Computed values

According to HSE06 ΔSCF on r2SCAN geometries, an Y substitutional on Ga in monoclinic IGZO (InGaZnO$_4$) (P2/m, no. 10) (Ga and Zn ordered in rows, charge 0, atom: Ga with 5 O at 1.86 to 2.20 Å, 4.6 Å from the defect) (remark: such values missed their lab check, which had only other elements) has a binding-energy shift of the Ga 2p photoemission peak from its position in the defect-free material of -0.09 eV.

At the r2SCAN ΔSCF level, a metal with a share of the trapped electrons at interstitial H (charge -1; with two electrons trapped on metals) in amorphous oxide of In and Ga in the atomic ratio 3:1 (remark: not checked against measurements; a learned potential made the glass; without the cell's charged background, about 0.2 eV higher per unit of positive charge; some sites may ionize in a larger cell; some sites include a lasting rearrangement of the glass; most sites are probably less stable than at charge +1) shows a Ga 2p core-level shift (CLS) averaged over 4 Ga sites and referenced to the mean Ga binding energy in the defect-free film of -0.27 eV, a lowest Ga 2p binding energy shift among 4 Ga sites with respect to the Ga average in the defect-free film of -0.60 eV and a Ga 2p core-level binding energy shift relative to the Ga average in the defect-free film (maximum over 4 sites where the atom is Ga) of -0.13 eV.

At the r2SCAN ΔSCF level, interstitial Li in beta-gallium oxide (charge +1, atom: Ga with 6 O at 1.88 to 2.13 Å and 1 Li at 2.30 Å, 2.3 Å from the defect) (remark: such values missed their lab check, which had only other elements) shows a ΔE$_B$(Ga 2p) relative to the same site in the perfect lattice of 0.64 eV, a Ga 2p XPS chemical shift vs. the mean of all gallium sites in the defect-free crystal of 0.59 eV, a Ga 2p initial-state CLS vs. the equivalent site in defect-free bulk of 0.69 eV and a final-state relaxation contribution to the Ga 2p BE shift from the perfect-lattice value at the same site of -0.05 eV.

According to LAK ΔSCF on r2SCAN geometries, a Ga atom (neighbours O at 1.84, 1.85, 1.85 and 1.87 Å; nearest metal Ga at 2.96 Å) in amorphous In-Ga-Zn oxide (In:Ga:Zn = 1:3:2) (defect-free, quenched sample 7) (remark: not checked against measurements; a learned potential made the glass) has a Ga 2p XPS binding energy shift vs. the mean over Ga atoms in the defect-free film of 0.14 eV.

According to HSE06 ΔSCF on r2SCAN geometries, a Ga atom (neighbours O at 1.80, 1.83, 1.85 and 1.86 Å; nearest metal Zn at 2.89 Å) in amorphous oxide of Ga and Zn in the atomic ratio 1:1 (pristine structure from quench run 1) (remark: not checked against measurements; a learned potential made the glass) has a Ga 2p XPS binding energy shift vs. the mean over Ga atoms in the defect-free film of -0.40 eV.